Calculated properties

Within SevenNet-l3i5 (machine-learned potential), TiVO4 (P-421m) (+3% uniaxial strain along [110]) is found to have a ΔE vs. the undeformed cell of 7.806 meV atom⁻¹ and a uniaxial normal stress (compression negative) of 7.635 GPa.
Within GLLB-SC, ordered MoS1.75Se0.25 (P3m1) (at 1 GPa) is found to have an effective mass of electrons of 0.63 m₀.
TiNbCuAl5 (P4/mmm) (-1% biaxial strain in the (001) plane) was studied in DFT (PBEsol), where its cell volume per atom equals 15.1 A^3/atom.
Within PET-OMat-S (machine-learned potential), Li3FeN2 (lithium iron nitride) (Ibam) (+0.5% uniaxial strain along [010]) is found to have a cell volume per atom of 9.1 A^3/atom.
Within SCAN, PbGeSeTe (P4/mmm) (on the lattice of SnGeSeTe) is found to have a theoretical band gap of 0.00 eV.
Within PET-MAD-S 1.6 (machine-learned potential), InAl5As6 (Pmm2) is found to have an incompressibility of 65 GPa.
Within r2SCAN+rVV10, FeRhPtAl (Pmmm) (at 4.5 GPa) is found to have a DOS within ~0.2 eV of EF of 0.593 states/eV per atom, an average vF of 3.399 10⁵ m/s, a spin polarization around the Fermi energy of -72.51 % and a maximum spin magnetic moment on a single atom of 3.232 Bohr magnetons.
Pb2CGe (P3m1) was studied in DFT (PBEsol), where its cell volume per atom equals 24.5 A^3/atom.
An ultrathin sheet of As2S3 (arsenic trisulfide) (+1% uniaxial strain in its plane, at right angles to a shortest lattice vector) was studied in PET-MAD-S 1.6 (machine-learned potential), where its ΔE vs. the undeformed cell equals 0.174 meV atom⁻¹ and its 2D uniaxial stress σ (positive in tension) equals 0.102 N/m.
Within DFT (PBE), BaAu2PbO4 (C2/m) is found to have a cell volume per atom of 20.2 A^3/atom.
ordered W0.5Mo0.5Al5 (P312) (-0.5% uniaxial strain along [11-20]) was studied in PET-OMAD-S (machine-learned potential), where its cell volume per atom equals 15.1 A^3/atom.
MgAu4S6 (R-3m) was studied in DFT (PBE), where its DOS within ~0.4 eV of EF equals 0.425 states/eV per atom.
Within DFT (PBE), BaSrReSnO6 (P3m1) (on the lattice of BaSrMnSnO6) is found to have a magnetic moment of 0.30 μ_B/atom.
Cu2SnGeO6 (R3) was studied in DFT (PBEsol), where its cell volume per atom equals 10.3 A^3/atom.
ordered In0.75Ga0.25P0.25As0.75 (R3m) (-1.5% uniaxial strain along [11-20]) was studied in LAK, where its theoretical band gap equals 0.36 eV.
Within DFT (PBE), In7AlP8 (P-42m) is found to have an effective mass of electrons of 0.06 m₀.
Within DFT (LDA), ordered W0.5Mo0.5SeTe (P-6m2) (-1.2% biaxial strain in the (0001) plane) is found to have a hole effective mass (harmonic mean over directions) of 0.570 m₀, a ΔE vs. the undeformed cell of 4.371 meV atom⁻¹ and a direction-averaged in-plane stress σip (positive for tension) of -2.586 GPa.
Au2CoAl (P3m1) (at 2.5 GPa) was studied in optB88-vdW, where its magnetic moment equals 0.25 μ_B/atom.
YSc2InN4 (P4mm) (-0.75% biaxial strain in the (001) plane) was studied in DFT (PBEsol) (remark: without LO-TO splitting), where its maximum zone-center phonon frequency (no LO-TO splitting) equals 601 cm^-1.
Within DFT (PBEsol), ordered Al0.5Sc0.25In0.25N (P2/m) is found to have a formation energy from the elements of -1.08 eV per atom.
TaNb6N7 (R-3m) was studied in PET-MAD-S 1.6 (machine-learned potential), where its elastic tensor component C44 equals 146.9 GPa.
MnRuGe2Si2 (Cmce) was studied in DFT (PBE), where its magnetic moment equals 0.00 μ_B/atom.
TiMoGe2Si2 (C2) (+1.2% biaxial strain in the (100) plane) was studied in r2SCAN+rVV10, where its DOS within ~0.2 eV of EF equals 0.396 states/eV per atom.
Li3PS4 (lithium thiophosphate) (I-42m) (+2% uniaxial strain along [110]) was studied in DFT (r2SCAN), where its ΔE vs. the undeformed cell equals 0.734 meV atom⁻¹ and its uniaxial normal stress (compression negative) equals 0.590 GPa.
ordered W0.5Mo0.5S2 (P-6m2) (+3% biaxial strain in the (0001) plane) was studied in GFN1-xTB (tight binding) (remark: doubtful: it relaxed to a cell whose proportions differ from the given one's by over 8%), where its effective mass of electrons equals 0.78 m₀.
BaPbO2S (P4/mmm) (at 1.5 GPa) was studied in DFT (PBE), where its ΔV/V0 equals -2.071 %.
Within DFT (PBEsol), an ultrathin sheet of LiSbSeTe is found to have a theoretical band gap of 0.25 eV.
Within MACE-MPA-0 (machine-learned potential), ordered K1.5Li1.5Bi (P-6m2) is found to have a cell volume per atom of 34.7 A^3/atom.
V3Fe (Fm-3m) (on the lattice of V3Mo) was studied in SevenNet-0 (machine-learned potential), where its frequency of the lowest Γ-point optical mode (negative values denote imaginary frequencies) equals -83.84 cm^-1.
ZrSi2N4 (Pm) was studied in PET-OMat-S (machine-learned potential), where its cell volume per atom equals 12.3 A^3/atom.
Na2ZnHfO4 (C2/m) was studied in DFT (LDA) (remark: doubtful: it includes the strain energy of another functional's geometry), where its formation energy from the elements equals -2.60 eV per atom.
Within MACE-MPA-0 (machine-learned potential), CdCu5O6 (Cm) is found to have a cell volume per atom of 12.3 A^3/atom.